- GaN, rhodium in an interstitial position (Rh_i), total magnetization (μB): 0 for q = +3, 1 for q = +2: HISS (remark: such values missed their lab check) relaxation energy (charge +3, from the geometry of charge +2) 0.89 eV, Huang Rhys factor (charge +3, from the geometry of charge +2) 21, effective phonon energy (charge +3, along the +3/+2 configuration coordinate) 39 meV, relaxation energy (charge +2, from the geometry of charge +3) 0.92 eV, Huang Rhys factor (charge +2, from the geometry of charge +3) 22, effective phonon energy (charge +2, along the +3/+2 configuration coordinate) 39 meV
- SiBr3Cl surface species on an WSi2(112) slab (tetragonal, Si-terminated): rev-vdW-DF2 zero-point energy change on adsorption 0.02 eV, net Bader charge on the adsorbate -0.03 e, work function change on adsorption (one adsorbate per 1.24 nm²) -0.08 eV, highest harmonic wavenumber of the adsorbate 562 cm-1
- a single Cu adatom at a close-packed step, with Ag in every second site of its edge, of Cu(100): transition-state theory on RPBE with r2SCAN+rVV10's prefactor (remark: the same calculation in r2SCAN+rVV10 missed its lab check on barriers; the adatom is metastable, as it's lower once it enters or rearranges the surface; the added element's arrangement is assumed; the prefactor is assumed, and may be tenfold off) rate per path of descending the step by exchange (25 °C) 3.4e+08 s⁻¹, rate per path of descending the step by exchange (100 °C) 2.2e+09 s⁻¹, rate per path of descending the step by exchange (250 °C) 1.9e+10 s⁻¹, rate per path of descending the step by exchange (400 °C) 6e+10 s⁻¹
- decomposition of surface-bound CHC(CF3)O to surface-bound CC(CF3)O and hydrogen adatom on Rh(111): harmonic transition-state theory on optB88-vdW//rev-vdW-DF2 (remark: the same calculation in rev-vdW-DF2 missed its lab check on barriers) log10 of the forward rate constant in s⁻¹ (200 °C) 7.9, log10 of the forward rate constant in s⁻¹ (300 °C) 8.8, log10 of the forward rate constant in s⁻¹ (400 °C) 9.5, log10 of the backward rate constant in s⁻¹ (300 °C, per site at unit coverages) 8.2
- Ti(C6H6)2 adsorbed on Si-terminated C54 TiSi2(111) with 15.4 × 10¹⁴ atoms/cm² of predeposited Si, in-plane cell area 1.82 nm²: r2SCAN+rVV10//rev-vdW-DF2 (remark: the same calculation in rev-vdW-DF2 missed its lab check on clean surfaces; the surface itself rearranges; the layer is metastable) adsorption energy (negative if bound) -1.67 eV, change in adsorption energy from the clean surface (positive if weaker) -0.51 eV
- pair of neutral In and Au atoms in vacuum, unrestricted formalism, lowest electronic state obtained: scalar-relativistic r2SCAN net number of unpaired spins (1.6 Å apart) 0.00, net number of unpaired spins (1.8 Å apart) 0.00, net number of unpaired spins (2 Å apart) 0.00, net number of unpaired spins (2.2 Å apart) 0.00, net number of unpaired spins (2.4 Å apart) 0.00
- gas-phase reaction Hf(OH)(OMe)3 → Hf(OH)(OMe)2 + OMe: PBE0-D3(BJ) (remark: not checked against measurements) bond dissociation enthalpy at 298 K 462.5 kJ/mol, reaction entropy at 298 K and 1 bar 163 J/(mol K)
- MgO, substitutional arsenic on the oxygen site (As_O), 1 × 10^20 defects per cm^3, each with charge +1 and 2 unpaired electrons, no phonon scattering by free carriers: HSE06 (partly with r2SCAN force constants) + T-matrix and Boltzmann transport (remark: the same calculation in r2SCAN missed its lab check on dopants that give free carriers; the defect's scattering is probably a little low; leaves out scattering by the defect's spin or reorientation) lattice thermal conductivity at 300 K (with only the defect's force-constant change) 35.2 W/(m K)
- orthorhombic Pca2₁ Hf0.5Zr0.5O2, (001) thin film, in-plane biaxial strain +1%, one Hf16Zr16O64 quasirandom supercell, homogeneous ferroelectric switching along the polar/spacer layer-exchange path: r2SCAN+rVV10 (remark: not checked against measurements) switching barrier 62.3 meV per formula unit, spontaneous polarization (half the charge switched along c) 50.2 μC/cm²
- an O vacancy near the interface of amorphous Al2O3 on amorphous SiO2, 0.1 Å into the amorphous SiO2 from interface 2, at a site bonded to 1 Al + 1 Si: TASK (remark: one site in one model; shallow levels aren't counted; a nearby site is lower; a lower state of another sort isn't counted; includes a wider rearrangement of the stack) stable charge with the Fermi level at the VBM of amorphous Al2O3 2 e, stable charge with the Fermi level at the CBM of amorphous Al2O3 0.00 e
- gas-phase ion-pair formation e⁻ + GaMe2(SiMe3) → GaMe(SiMe3)⁺ + CH3⁻ + e⁻: r2SCAN-D4//ωB97X-D3(BJ) (remark: not checked against measurements) thermochemical threshold energy at 0 K 8.54 eV
- Ti substituting for Si at the metastable form of the coincidence interface of C54 TiSi2(001) with N-terminated TiN(111), substituting on the most open Si site, one antisite atom per 1.38 nm², matched at 7:19 surface cells, rotated by 4.2°, TiN strained by -3.1% and -3.6%, with a the shortest axis and c the longest: r²SCAN (remark: not checked against measurements; an idealized interface, with no sites tried inside the TiN; the clean interface may be only metastable) segregation energy from a substitutional site in bulk TiSi2 (negative if bound) -1.30 eV
- otherwise bare Si(001)-2×1 with a single-atomic-layer Ge termination, reaction SiCl2* → SiCl* + Cl* (decomposition of an adsorbed fragment; the group's Cl moves to a surface Ge atom that is bonded to its site) bridging neighbouring atoms of two dimers in one row (Ge and Ge), A = 2.36 nm² per surface cell: RPBE//r2SCAN+rVV10 (remark: not checked against measurements; the reference surface relaxed to a lower form) reaction energy 0.19 eV
- the gas-phase reaction SeMe → Se + Me: PBE0-D3(BJ) Se-C distance to the leaving ligand in the reactant 1.932 Å, total Wiberg-Mayer bond order to the leaving ligand 1.06, relaxed force constant of the bond that breaks 264 N/m, Bader charge on the leaving ligand in the reactant -0.06 e, electronic dissociation energy to unrelaxed fragments 307 kJ/mol
- Hf(NMe2)4 adsorbed on Ru(0001), with a full layer of H in fcc hollows, associative (non-dissociative) adsorption at 0.99 nm⁻²: rev-vdW-DF2 (remark: partly dissociated, with a bond stretched by over 18%; a bond of the surface opens) shortest bond from adsorbate Hf to surface Ru 3.19 Å
- polar orthorhombic Hf0.5Zr0.5O2(111) thin film (space group Pca2_1) with iridium (111) top and bottom electrodes shorted together, 6 cation planes thick, ordered alloy, fcc Ir strained to fit the film, abrupt single-domain model, polarization counted from cubic fluorite, at the interface that the polarization points toward: r2SCAN+rVV10 (remark: not checked against measurements) distance from the film's outermost cations to the electrode's first plane 2.77 Å, buckling of the electrode's first plane 0.18 Å, Bader charge of the nearer half of the electrode -1.38 e/nm², mean Bader charge of the film's outermost O -1.24 e, greatest height of the film's O beyond its outermost cations 0.78 Å
- a-InGaZnO4, Zn atom (neighbours O at 2.04, 2.07, 2.08 and 2.11 Å; H at 1.71 Å; nearest metal Zn at 2.66 Å; 1.71 Å from the defect) at interstitial H (charge -1; as H on metal; nearest metals Zn at 1.7 Å, In at 1.9 Å, Zn at 2.4 Å, In at 3.1 Å and Ga at 3.5 Å): HSE06 on r2SCAN geometries (remark: such values missed their lab check; a learned potential made the glass; usually not the lowest form at this charge) quadrupole coupling C_Q of ⁶⁷Zn 15.3 MHz, field-gradient asymmetry η 0.25
- decomposition of adsorbed SiBrI to adsorbed SiI and adsorbed Br on the silicon-terminated (10-11) face of hexagonal MoSi2: optB88-vdW//rev-vdW-DF2 (remark: not checked against measurements; the surface itself rearranges) reaction energy (each species adsorbed separately) -0.42 eV
- the aqueous reaction CH3C(O)OOH + Si(GeH3)3(OSiH3) → CH3COOH + Si(GeH3)2(OGeH3)(OSiH3), undissociated molecules at 1 mol/L in pure water, no explicit solvent: r2SCAN-D4/SMD//B3LYP-D4 (remark: checked against only a few measurements) Gibbs energy of reaction at 25 °C -429.7 kJ/mol
- AlPtZr (No. 189), DFT-r2SCAN optimised crystal structure: PBEsol + Boltzmann transport with a constant mean free path (remark: the same calculation in r2SCAN missed its lab check; so anisotropic that a polycrystal's value can lie far from the mean) ordinary weak-field Hall coefficient at 295 K (negative if electron-like) (field along a) 5.11 ×10⁻¹⁰ m³/C, ordinary weak-field Hall coefficient at 295 K (negative if electron-like) (field along c) 7.13 ×10⁻¹⁰ m³/C, ordinary weak-field Hall coefficient at 295 K (negative if electron-like) (averaged over directions) 5.79 ×10⁻¹⁰ m³/C
- amorphous Si3N4 surface with 4.3 NH2 nm⁻² and 4.3 NH nm⁻², reaction [C5H9O2]* + HfCp(NMe2)3 → NMe2* + [C5H9O2]Hf(C5H5)(NMe2)2 (HfCp(NMe2)3 = (cyclopentadienyl)tris(dimethylamido)hafnium) at a full inhibitor layer of pivalic acid (bound by tBuCOOH + NH2* → C5H9O2* + NH3; 3.4 per nm²), 1.16 nm² slab cell, gas phase at 10 Pa: transition-state theory on HSE06-D3(BJ)//r2SCAN+rVV10 (remark: not checked against measurements; from a constrained structure, not a true saddle; its edge-sharing tetrahedra may be unusually reactive; one patch of a glass that a learned potential made; other bonds change too; the slab has a lower form; with estimated vibrations) Arrhenius activation energy of the reaction from the adsorbed state (250 °C) 6.90 eV, log10 of the rate constant of the reaction from the adsorbed state in s⁻¹ (250 °C) -55.5, log10 of the reaction probability per collision (250 °C) -68.5
- reaction Al(C2H5)(hfac)* → Al(hfac)* + C2H5* on Al-terminated θ-CuAl2(001), hfac: hexafluoroacetylacetonate: harmonic transition-state theory on r2SCAN+rVV10//rev-vdW-DF2 (remark: the same calculation in rev-vdW-DF2 missed its lab check on barriers) log10 of the forward rate constant in s⁻¹ (200 °C) -0.7, log10 of the forward rate constant in s⁻¹ (300 °C) 1.6, log10 of the forward rate constant in s⁻¹ (400 °C) 3.3, log10 of the backward rate constant in s⁻¹ (300 °C, per site at unit coverages) 8.6
- gaseous SiHF2Cl, name: chlorodifluorosilane: ωB97X-D3(BJ) Si-H distance 1.462 Å, Si-F distance (center to ligand) 1.582 Å, Si-Cl distance 2.018 Å, Cl-Si-F angle 109 degrees, Cl-Si-H angle 112 degrees, F-Si-F angle 108 degrees
- gas-phase dissociation SiMe2(NCO) → SiMe2 + NCO: r2SCAN-D4//ωB97X-D3(BJ) (remark: not checked against measurements) bond dissociation energy at 0 K 4.30 eV